FePtAl2 (P4/mmm, no. 123) | GGA-PBEsol | cell volume per atom: 12.7 Å^3/atom